Computed values

formula  space group  case  theory  remark  surface energy [J/m2]  experiment
orthorhombic perovskite strontium zirconate(100)  Pnma  11.6 Å thin film  r2SCAN  doubtful: it includes the strain energy of another functional's geometry  1.34  -
B3 zinc oxide(110)  -  8.2 Å thin film  PBE  -  0.88  -
GaSiTh(100)  I$\bar{4}$m2  8.3 Å thin film  r²SCAN+D3(BJ)-ATM  -  1.41  -
geikielite (MgTiO3)  R-3  (0001) surface, 9.4 Å film  PBE  -  1.76  -
GeTe  Pnma  (001) surface, 8.5 Å film  PBEsol  doubtful: it includes the strain energy of another functional's geometry  0.30  -
orthorhombic PtSi  Pnma  (010) surface, 9.0 Å film  PBEsol  -  1.70  -
C40 vanadium disilicide(0001)  P6$_2$22  6.3 Å thin film  r2SCAN  doubtful: it includes the strain energy of another functional's geometry  2.08  -
Ge$_2$O$_6$Sn(001)  C2/c  5.3 Å thin film  LDA  doubtful: it includes the strain energy of another functional's geometry  1.43  -
LiAlO2  P41212  (001) surface, 7.8 Å film  LDA  doubtful: it includes the strain energy of another functional's geometry  1.85  -
Al$_4$As$_5$Ga(11$\bar{2}$0)  R3m  8.1 Å thin film  PBE  -  0.66  -
NbSiC2  P3m1  (11-20) surface, 9.7 Å film  PBE  -  1.70  -
zeta-C$_3$Nb$_4$(11$\bar{2}$0)  -  6.2 Å thin film  PBEsol  -  3.47  -
IrO$_4$Rh(100)  Cmmm  9.6 Å thin film  MACE-MPA-0 (machine-learned potential)  -  1.28  -
α-Ga2O3  R-3c  (0001) surface, 9.0 Å film  rVV10  doubtful: it includes the strain energy of another functional's geometry  1.44  -
Ge$_2$HfNi(100)  Pmn2$_1$  3.9 Å thin film  PBEsol  -  1.35  -
B1 tantalum carbide(110)  -  6.3 Å thin film  PBEsol  -  3.65  TaC (phase not stated): mean surface energy = 1.29 J/m² (1373 K)
fcc copper(001)  -  8.9 Å thin film  PBEsol  -  1.78  Cu (Fm-3m): mean surface energy = 1.65 J/m² (solid-vapour)
As$_3$In$_5$Sb$_2$(100)  Imm2  4.5 Å thin film  MACE-MPA-0 (machine-learned potential)  -  0.36  -
Bi$_2$O$_6$Zn(001)  P4$_2$/mnm  9.9 Å thin film  WC  doubtful: it includes the strain energy of another functional's geometry  1.75  -
cesium oxide (Cs$_2$O)  R$\bar{3}$m  (11$\bar{2}$0) surface plane, 8.5 Å thin film  SevenNet-l3i5 (machine-learned potential)  -  0.18  -
LaNiSi  I41md  (100) surface, 4.2 Å film  PBE  -  1.24  -
carobbiite (potassium fluoride)  -  (001) surface plane, 16.3 Å thin film  PBE+D4  -  0.25  -
monoclinic AlGaO$_3$(100)  -  11.8 Å thin film  LAK  doubtful: it includes the strain energy of another functional's geometry  0.86  -
O$_6$Sr$_2$TiZr(100)  I4/m  8.3 Å thin film  SevenNet-0 (machine-learned potential)  -  0.95  -